DFT results

Formula; Symmetry; System; Functional; Remark; Result; lab value
Hf₄S₇Se; R3m; -; PET-OMAD-S (machine-learned potential); -; c44 26.44 GPa; -
Ga₂PAs; P4̄m2; on the lattice of In2PAs; DFT (PBEsol); doubtful; "c44 36.25 GPa; VRH Poisson's ratio 0.047; polycrystalline P-wave velocity 4.196 km s⁻¹; speed of sound (shear waves, polycrystal) 2.893 km s⁻¹; Θ_D (elastic) 313.8 K"; -
Mo; Im-3m; -; WC; -; "c44 105.1 GPa; VRH Poisson's ratio 0.305; polycrystalline P-wave velocity 6.558 km s⁻¹; speed of sound (shear waves, polycrystal) 3.471 km s⁻¹; Θ_D (elastic) 463.7 K"; C44 110 GPa (bcc, single crystal, 298 K), Poisson's ratio 0.32 (isotropic), longitudinal speed of sound 6475 m/s (293 K), transverse speed of sound 3510 m/s, Debye temperature 380 K (approximate value)
1T-HfS2; P-3m1; -; SevenNet-l3i5+D3(BJ) (machine-learned potential); -; "c44 16.31 GPa; VRH Poisson's ratio 0.236"; -
lithium aluminum disulfide; R3̄m; -; PET-OMat-S (machine-learned potential); -; "c44 29.28 GPa; VRH Poisson's ratio 0.220; polycrystalline P-wave velocity 6.978 km s⁻¹; speed of sound (shear waves, polycrystal) 4.180 km s⁻¹; Θ_D (elastic) 546.2 K"; -
TiCrC₂; P4/mmm; -; DFT (LDA); "not the ground state; doubtful"; "c44 190.2 GPa; VRH Poisson's ratio 0.237; polycrystalline P-wave velocity 10.05 km s⁻¹; speed of sound (shear waves, polycrystal) 5.898 km s⁻¹; Θ_D (elastic) 943.8 K"; -
AlIn₃O₆; R3; -; SevenNet-0 (machine-learned potential); -; "c44 59.82 GPa; VRH Poisson's ratio 0.323; polycrystalline P-wave velocity 6.167 km s⁻¹; speed of sound (shear waves, polycrystal) 3.151 km s⁻¹; Θ_D (elastic) 458.9 K"; -
HfZr₂SiO₈; R3̄m; -; MACE-MPA-0 (machine-learned potential); -; "c44 180.5 GPa; VRH Poisson's ratio 0.356; polycrystalline P-wave velocity 6.956 km s⁻¹; speed of sound (shear waves, polycrystal) 3.289 km s⁻¹; Θ_D (elastic) 504.4 K"; -
LaIn₃Si₂; P6/mmm; -; PET-OMAD-S (machine-learned potential); -; c44 6.30 GPa; -
ZnTiI₆; R3̄; -; PET-MAD-S 1.6 (machine-learned potential); -; "c44 11.71 GPa; VRH Poisson's ratio 0.278; polycrystalline P-wave velocity 2.788 km s⁻¹; speed of sound (shear waves, polycrystal) 1.547 km s⁻¹; Θ_D (elastic) 158.7 K"; -
Hg3S2Te; P3m1; -; DFT (r2SCAN); -; "c44 10.46 GPa; VRH Poisson's ratio 0.380; polycrystalline P-wave velocity 2.973 km s⁻¹; speed of sound (shear waves, polycrystal) 1.307 km s⁻¹; Θ_D (elastic) 142.9 K"; -
titanium orthosilicate; P3̄m1; -; MACE-MPA-0 (machine-learned potential); -; "c44 18.07 GPa; VRH Poisson's ratio 0.386; polycrystalline P-wave velocity 8.817 km s⁻¹; speed of sound (shear waves, polycrystal) 3.800 km s⁻¹; Θ_D (elastic) 466.4 K"; -
MnFe3; R-3m; -; MEAM (force field); -; "c44 66.72 GPa; VRH Poisson's ratio 0.291; polycrystalline P-wave velocity 5.910 km s⁻¹; speed of sound (shear waves, polycrystal) 3.208 km s⁻¹; Θ_D (elastic) 467.1 K"; -
Ni₃Sb; Pm3̄m; -; DFT (PBEsol); -; "c44 76.83 GPa; VRH Poisson's ratio 0.336; polycrystalline P-wave velocity 5.365 km s⁻¹; speed of sound (shear waves, polycrystal) 2.666 km s⁻¹; Θ_D (elastic) 384.1 K"; -
CdHg5Te6; P31m; -; DFT (PBEsol); -; "c44 11.38 GPa; VRH Poisson's ratio 0.353; polycrystalline P-wave velocity 2.809 km s⁻¹; speed of sound (shear waves, polycrystal) 1.339 km s⁻¹; Θ_D (elastic) 137.6 K"; -
zinc germanium nitride; R3m; -; PET-MAD-S 1.6 (machine-learned potential); -; c44 78.64 GPa; -
Li2NiFeO4; I-4m2; -; MACE-MPA-0 (machine-learned potential); -; "c44 97.70 GPa; VRH Poisson's ratio 0.235; polycrystalline P-wave velocity 7.032 km s⁻¹; speed of sound (shear waves, polycrystal) 4.140 km s⁻¹; Θ_D (elastic) 651.7 K"; -
LiPb₂ReO₆; Fm3̄m; -; DFT (r2SCAN); -; "c44 57.41 GPa; VRH Poisson's ratio 0.326; polycrystalline P-wave velocity 4.181 km s⁻¹; speed of sound (shear waves, polycrystal) 2.127 km s⁻¹; Θ_D (elastic) 306.4 K"; -
Pb4HgSeTe4; R3m; -; GFN1-xTB (tight binding); -; "c44 83.88 GPa; VRH Poisson's ratio 0.302; polycrystalline P-wave velocity 3.904 km s⁻¹; speed of sound (shear waves, polycrystal) 2.080 km s⁻¹; Θ_D (elastic) 225.9 K"; -
rutile tungsten dioxide; -; -; PET-OMAD-S (machine-learned potential); -; "c44 127.4 GPa; VRH Poisson's ratio 0.296"; -
MgZn₄O₅; R3m; -; MACE-MPA-0+D3(BJ) (machine-learned potential); -; "c44 35.59 GPa; VRH Poisson's ratio 0.361; polycrystalline P-wave velocity 6.170 km s⁻¹; speed of sound (shear waves, polycrystal) 2.876 km s⁻¹; Θ_D (elastic) 419.8 K"; -
InScN2; P3m1; -; SevenNet-l3i5 (machine-learned potential); -; c44 60.24 GPa; -
CeCuSnH; P3̄m1; -; SevenNet-l3i5+D3(BJ) (machine-learned potential); -; "c44 45.00 GPa; VRH Poisson's ratio 0.333; polycrystalline P-wave velocity 4.051 km s⁻¹; speed of sound (shear waves, polycrystal) 2.027 km s⁻¹; Θ_D (elastic) 261.6 K"; -
In6P5As; P3m1; -; GFN1-xTB (tight binding); -; "c44 19.84 GPa; VRH Poisson's ratio 0.344; theoretical Vickers hardness (H_v, empirical model) 3.420 GPa; polycrystalline P-wave velocity 4.489 km s⁻¹; speed of sound (shear waves, polycrystal) 2.187 km s⁻¹; Θ_D (elastic) 244.3 K"; -
MoRu2Al; Fm-3m; -; r2SCAN+rVV10; -; "c44 124.9 GPa; VRH Poisson's ratio 0.332; polycrystalline P-wave velocity 6.453 km s⁻¹; speed of sound (shear waves, polycrystal) 3.236 km s⁻¹; Θ_D (elastic) 449.0 K"; -
Sc₂CdSnO₆; P6̄m2; -; MACE-MPA-0+D3(BJ) (machine-learned potential); -; c44 43.11 GPa; -
CSi7; P-4m2; -; PET-OMat-S (machine-learned potential); -; "c44 78.88 GPa; VRH Poisson's ratio 0.235; theoretical Vickers hardness (H_v, empirical model) 9.842 GPa; polycrystalline P-wave velocity 8.732 km s⁻¹; speed of sound (shear waves, polycrystal) 5.142 km s⁻¹; Θ_D (elastic) 652.6 K"; -
Pb₂Si₃Ge₅; R3m; -; PET-MAD-S 1.6 (machine-learned potential); -; c44 24.85 GPa; -
MoSeTe; R3m; -; SevenNet-0+D3(BJ) (machine-learned potential); -; "c44 10.87 GPa; VRH Poisson's ratio 0.340"; -
ScCu; Pm3̄m; on the lattice of ScAg; DFT (r2SCAN); -; "c44 31.11 GPa; VRH Poisson's ratio 0.239; polycrystalline P-wave velocity 4.301 km s⁻¹; speed of sound (shear waves, polycrystal) 2.519 km s⁻¹; Θ_D (elastic) 306.9 K"; -
VSi; Fm-3m; -; DFT (r2SCAN); -; "c44 0.90 GPa; VRH Poisson's ratio 0.414"; -
fcc gold; -; -; DFT (r2SCAN); -; "c44 26.19 GPa; VRH Poisson's ratio 0.443; polycrystalline P-wave velocity 3.106 km s⁻¹; speed of sound (shear waves, polycrystal) 0.995 km s⁻¹; Θ_D (elastic) 129.8 K"; C44 42 GPa (cubic, single crystal, 296.5 K), Poisson's ratio 0.424 (fcc (A1)), longitudinal speed of sound 3.24 km/s (approximate), transverse speed of sound 1200 m/s, or 1.2 km/s (293 K, hard drawn), Debye temperature 165 K (fcc)